crystal	case	theory	result
the gas-phase protolysis Nb(N(CH3)2)5 + CH3CH(CH3)OH → Nb(CH3CH(CH3)O)(N(CH3)2)4 + HN(CH3)2	-	ωB97X-D3(BJ)	bond length r(Nb–N) (reactant 1, reacting bond) 2.03 Å; Nb–N Mayer bond order in the first reactant (reacting bond) 0.93; Hirshfeld partial charge on the Nb atom of the first reactant 0.85 e; H–O bond length (reacting bond, second reactant) 0.96 Å; Mayer bond order (MBO) of the reactive H–O bond in the second reactant 0.98
reactant complex of the gas-phase protolysis Nb((CH3)3CN)(N(CH3)2)3 + N2H4 → Nb((CH3)3CN)(N(CH3)2)2(NH2NH) + HN(CH3)2	singlet	ωB97X-D3(BJ)	distance between the Nb and N atoms whose bond is broken in the reaction 2.03 Å; Mayer bond index of the Nb-N bond that the reaction cleaves 0.77; distance between the H and N atoms whose bond is broken in the reaction 1.02 Å; Mayer bond index of the H-N bond that the reaction cleaves 0.97; Nb–N distance (bond formed in the reaction) 2.48 Å; MBO(Nb–N) for the bond formed during the reaction 0.35